According to r2SCAN+U, ZnCrP2O7 (P-1) has a magnetic moment per atom of 0.36 μB per atom.
According to DFT (r2SCAN), YIn(BO3)2 (R-3) (at 600 K) has a lattice thermal conductivity (kL) of 5.1 W/m·K, a lattice thermal conductivity κ_pure of isotopically pure material of 5.2 W/m·K, a phonon thermal conductivity κph in grains of size 100 nm of 4.0 W/m·K, a phonon thermal diffusivity of 1.6 mm²/s, an isochoric volumetric heat capacity of 3.16 MJ/(m³ K) and an anharmonic phonon line width in % of frequency (heat-capacity-weighted average) of 3.1.
According to hybrid DFT (HSE06), the inner-shell 3d5/2 electrons of Sb atoms in chalcopyrite Sb₂SnZn has a binding energy EB (E_VBM = 0) of 525.05 eV.
At the r2SCAN+rVV10 level, Cs₃Na₂P₃Sn (Cmce) shows an average on-site harmonic force constant for cesium of 28 N/m, an average on-site harmonic force constant for sodium of 41 N/m, an average on-site harmonic force constant for tin of 157 N/m and an average on-site harmonic force constant for phosphorus of 84 N/m.